{"compound": "Al2SiO5", "space_group": "Pnnm", "system": "Ag substituting for Al (6-fold site), 1 in 8", "method": "r2SCAN+rVV10", "calculated largest Eg near the Fermi energy [eV]": 3.403, "calculated ε(lowest unoccupied) − ε(highest occupied) [eV]": 0.937, "measured": "undoped Al2SiO5 (andalusite, Pnnm): band gap 9.2 eV (300 K, normal-incidence specular reflectance)"}
{"compound": "intermetallic RhPt2", "space_group": "#139", "system": "neutral H_i, 27-atom supercell", "method": "optB88-vdW", "electronic DOS in a window of about ±0.4 eV centered on the Fermi energy [states/eV per atom]": 1.539}
{"compound": "intermetallic Nb6PdGa", "space_group": "#200", "method": "HSE06", "electronic DOS in a window of about ±0.4 eV centered on the Fermi energy [states/eV per atom]": 1.016}
{"compound": "Hf3ZrN4 (hafnium zirconium nitride)", "space_group": "#187", "method": "SCAN", "electronic DOS in a window of about ±0.4 eV centered on the Fermi energy [states/eV per atom]": 0.234}
{"compound": "CrBaSeO6", "space_group": "#5", "system": "neutral O_i, 27-atom supercell", "method": "PBEsol", "total spin magnetic moment of the cell [μB]": 5.999, "largest local magnetic moment (spin contribution) [μB]": 1.834}
{"compound": "Cu3Ba4O6Se", "space_group": "#229", "system": "neutral O_i, 28-atom simulation cell, with respect to the elemental phases", "method": "SevenNet-l3i5 (machine-learned potential)", "defect formation enthalpy ΔHf [eV]": -0.56}
{"compound": "Sn3HgSbAs", "space_group": "#11", "system": "(001) facet, 8.9-Å-thick slab", "method": "r²SCAN", "work function φ [eV]": 4.25}
{"compound": "intermetallic Mn2NiAl3", "space_group": "#123", "system": "(110) facet, 5.9-Å-thick slab", "method": "HSE06", "electronic DOS in a window of about ±0.2 eV centered on the Fermi energy [states/eV per atom]": 0.278, "largest local magnetic moment (spin contribution) [μB]": 4.188}
{"compound": "Sn2TiO4", "space_group": "P42/mbc", "system": "Lu substituting for Ti, 1 in 4", "method": "HSE06", "substitution energy E_sub [eV]": 0.73}
{"compound": "CoNi4Cu", "space_group": "P4/mmm", "method": "EAM (force field)", "remark": "without LO-TO splitting", "top zone-centre optical mode [cm-1]": 314}
{"compound": "intermetallic PdNi2Sn4", "space_group": "#12", "system": "(110) facet, 11.6-Å-thick slab", "method": "MACE-MPA-0 (machine-learned potential)", "γ_surf [J m-2]": 0.89}
{"compound": "ZnSc2SnN4 (zinc scandium tin nitride)", "space_group": "#6", "method": "LAK", "hole effective mass (harmonic mean over directions) [m0]": 2.368}